First-principles data

crystal  space group  theory  result  measured
Ge2HfMn2  I4/mmm, tetragonal  r2SCAN  atomic volume 15.4 Å³ per atom  -
lead bismuth oxyiodide (PbBiO2I)  C2/m, monoclinic  r2SCAN  ΔEf -1.22 eV per atom  -
FeMn2Pt4Zr  I4/mmm, tetragonal  r2SCAN  theoretical density 14.06 g/cc; decomposition energy ΔEd (compound minus competing phases) 49 meV per atom; E_coh 5.71 eV per atom; density of states at the Fermi level 0.36 per eV per atom  -
HgS  Pnma  r2SCAN  ε∞ 7.05  HgS (β, cubic, F-43m): electronic permittivity = 11.3
BrGaI2  P2_1/c, monoclinic  HSE06  calculated band gap Eg 3.43 eV  -
Au2Cs2Sb  P-3m1, trigonal  r2SCAN  theoretical density 6.48 g/cc; decomposition energy ΔEd (compound minus competing phases) 35 meV per atom  -
GdGe3Ni  Cmmm, orthorhombic  r2SCAN  ΔEf -0.59 eV per atom  -
B2CRh2Th  I4/mmm, tetragonal  r2SCAN  ΔEf -0.74 eV per atom  -
RbTe2Y  P6_3/mmc, hexagonal  r2SCAN+rVV10  ΔEf -1.66 eV per atom  -
As4Ba2CoMn3  C2/m, monoclinic  r2SCAN  ΔEf -0.86 eV per atom  -
BEuGaS4  I222, orthorhombic  r2SCAN  theoretical density 4.07 g/cc; decomposition energy ΔEd (compound minus competing phases) 39 meV per atom; E_coh 4.46 eV per atom  -
TlScAlF7  P21  HSE06  calculated band gap Eg 5.57 eV  -
ZrMnGa5  P4/mmm  r2SCAN  theoretical density 7.06 g/cc; decomposition energy ΔEd (compound minus competing phases) 32 meV per atom; E_coh 3.65 eV per atom; density of states at the Fermi level 0.27 per eV per atom  -
La2O7Pb2  Imma, orthorhombic  r2SCAN  ΔEf -2.26 eV per atom  -
Cl6FeW  Cc, monoclinic  r2SCAN+rVV10  calculated band gap Eg 0.49 eV  -
Ni8Rh3Pd2H5  C2/m  r2SCAN  largest atom-resolved magnetic moment 0.90 μ_B; volume magnetization μ0M 0.53 T; unsigned degree of spin polarisation at EF 70 %; E(lowest non-FM order) − E(FM) 15 meV per magnetic atom  -
KLaO4Pd  P4/nmm, tetragonal  r2SCAN  theoretical density 5.66 g/cc; E_coh 4.78 eV per atom; density of states at the Fermi level 0.14 per eV per atom  -
red bronze KMo3O9  -  r2SCAN+rVV10  incompressibility 55 GPa  -
Cu2NiSnS4  I-4  PBE  theoretical density 4.62 g/cc; decomposition energy ΔEd (compound minus competing phases) 39 meV per atom; E_coh 3.72 eV per atom; density of states at the Fermi level 0.71 per eV per atom  -
MgAl2GeO6  R3  r2SCAN  theoretical density 4.54 g/cc  -
perovskite CoGdO3  -  r2SCAN  theoretical density 8.33 g/cc; decomposition energy ΔEd (compound minus competing phases) -16 meV per atom; E_coh 6.00 eV per atom  density = 8.397 g/cm³ (perovskite, from unit-cell volume)
Ge2Mo3Ni3P  P-62m, hexagonal  r2SCAN  ΔEf -0.32 eV per atom  -
I2PS2Sc3  Immm, orthorhombic  r2SCAN+rVV10  ΔEf -1.80 eV per atom  -
Sc2SnF8  Immm  r2SCAN+rVV10  theoretical density 3.56 g/cc; decomposition energy ΔEd (compound minus competing phases) 7 meV per atom; E_coh 5.50 eV per atom  -
CsAuF4  P4/mbm  HSE06  calculated minimum direct band gap 4.82 eV  -
CrV2I6  C2/m  r2SCAN+rVV10  atomic volume 32.2 Å³ per atom  -
Fe2LaSi3  Cmcm, orthorhombic  r2SCAN  largest atom-resolved magnetic moment 1.67 μ_B; volume magnetization μ0M 0.00 T; unsigned degree of spin polarisation at EF 0.0 %; E(lowest non-FM order) − E(FM) -9 meV per magnetic atom  -
BaBe3O4  P-62c, hexagonal  PBEsol, at 300 K with vibrations  atomic volume at 300 K with phonon contributions (PBEsol) 10.85 Å³ per atom  -
AuI2Br  P-1  r2SCAN+rVV10  ΔEf -0.08 eV per atom  -
neodymium vanadate (NdVO4)  I4_1/amd, tetragonal  r2SCAN+rVV10  incompressibility 133 GPa  -
Be2RuV  Fm-3m, cubic  r2SCAN  theoretical density 6.63 g/cc; E_coh 4.79 eV per atom; density of states at the Fermi level 0.41 per eV per atom  -
LiBeB3N4  Pm  r2SCANh  magnetic moment per atom 0.00 μB per atom  -